| compound | space group | functional | result |
|---|---|---|---|
| AgInGaSn | Pmm2 | r²SCAN | mean Bader charge (Ag) -0.28 e; mean Bader charge (In) 0.17 e; mean Bader charge (Ga) 0.11 e; mean Bader charge (Sn) -0.01 e |
| monoclinic C₁₅H₁₁BrF₃NO₂S | P2₁, #4 | r²SCAN+rVV10 | mean Bader charge (C) 0.23 e; mean Bader charge (H) 0.07 e; mean Bader charge (O) -0.96 e; mean Bader charge (N) -0.58 e; mean Bader charge (S) 0.30 e; mean Bader charge (Br) -0.01 e |
| orthorhombic Ba₃Ag₅ | Cmcm, #63 | r²SCAN | mean Bader charge (Ba) 1.22 e; mean Bader charge (Ag) -0.73 e |
| tetragonal Rh₃PdZn₄ | P4/mmm, #123 | r²SCAN | mean Bader charge (Rh) -0.48 e; mean Bader charge (Pd) -0.43 e; mean Bader charge (Zn) 0.47 e |